DFT (PBEsol) gives InGaSeS (Pm, #6) (1/1 SL) a volume of 22.3 Å³ per atom.
revPBE+D3 gives a nanosheet of lead iodide (two monolayers stacked with a 180° twist, iodine above deeper-lying iodine) a binding energy of the two layers of 0.200 J/m².
DFT (PBE) gives Cs2Sn2IBrCl4 (P4/mmm, #123) (2/2 SL) a formation energy of -1.39 eV per atom.
DFT (PBEsol) gives LaYO3 (P-3m1) (2 + 2 superlattice) a density of 6.279 g/cm³, a mean distance to the nearest neighbour of 2.338 Å, a lattice constant a of 3.783 Å, a lattice constant c of 11.77 Å, a mean distance from La to its 7 nearest neighbours of 2.479 Å and a mean distance from Y to its 7 nearest neighbours of 2.391 Å.
PBE+D3 predicts that a sheet of CdBr2 (two layers, parallel, Br over a deeper Br) has a computed smallest direct gap of 3.019 eV.
PBE+D3(BJ) predicts that a nanosheet of ordered In0.5Ga0.5S (2L, θ = 180°, S-over-hollow registry) (remark: doubtful) has an electron affinity of 4.85 eV.
DFT (PBEsol) predicts that HfZrSO (P-6m2, #187) (2/2 SL) has a volume of 14.3 Å³ per atom.
DFT (LDA) predicts that Sr2MgZnF8 (P4/mmm, #123) (1/1 SL) has a hole mass (harmonic mean over directions) of 1.986 m_e.
RPBE predicts that ordered Hf0.5Ti0.5N (P-6m2, #187) (remark: doubtful: it includes the strain energy of another functional's geometry) has a formation energy of -1.39 eV per atom.
PET-OMat-S (machine-learned potential) predicts that TiGaAl2As4 (P-4m2, #115) has a shear modulus (Hill average) of 22.34 GPa, a Young's modulus (Hill average) of 59.88 GPa, an elastic constant C11 of 103.1 GPa, an elastic constant C12 of 28.53 GPa, an elastic constant C13 of 51.19 GPa and an elastic constant C33 of 95.27 GPa.
DFT (LDA) gives HfScV2Al4Sb4 (C222) (2 + 2 superlattice) a formation energy of -0.18 eV per atom.
PBE+D3(BJ) gives a sheet of InTe (two layers, parallel, Te over Te) a binding energy of the two layers of 0.176 J/m².
hybrid DFT (HSE06) predicts that a nanosheet of antimony telluride has an ionization energy of 5.12 eV.
DFT (PBEsol) predicts that In2Ga4AsPSb4 (P3m1) (2 + 2 superlattice) has a volume of 28.0 Å³ per atom.
SevenNet-0 (machine-learned potential) gives Ta4NbVN6 (P-6, #174) (1/1 SL) a bulk modulus of 287 GPa.
PBE+D3(BJ) gives a nanosheet of Cd2AsI (parallel bilayer, I-on-As stacking) a lattice constant a of 4.499 Å, a mean distance to the nearest neighbour of 2.690 Å, a height between the outermost atoms of 12.02 Å and a spacing of the two layers' centres of 7.887 Å.
DFT (PBEsol) gives yttrium niobate (P2/c, #13) an electron effective mass of 1.78 electron masses.
PET-OMat-S (machine-learned potential) gives YCuZnP2 (P3m1, #156) a volume of 17.9 Å³ per atom.
MACE-MPA-0 (machine-learned potential) gives TaVNb2C2N2 (Pm, #6) (1/1 SL) a shear modulus (Hill average) of 110.2 GPa, a Young's modulus (Hill average) of 296.4 GPa, a highest zone-centre vibration of the computed cell of 586.2 cm⁻¹, a Poisson's ratio (Hill average) of 0.344, a longitudinal speed of sound in a polycrystal of 7.160 km/s and a transverse speed of sound in a polycrystal of 3.488 km/s.
GLLB-SC predicts that Cd3SSe2 (Imm2, #44) has an electron effective mass of 0.12 electron masses.
DFT (PBEsol) predicts that Mg2Cu2SnSb (Pmn2_1, #31) (2/2 SL) has a volume of 19.4 Å³ per atom.
DFT (PBEsol) predicts that half-Heusler MgCuSb has a formation energy of -0.29 eV per atom.
WC gives magnesium antimonide (P-3m1, #164) a computed band gap of 0.23 eV. In experiments on Mg3Sb2 (P-3m1), the band gap is 0.82 eV (hexagonal).
LAK gives HfSn3S8 (R-3m, #166) a computed band gap of 1.40 eV.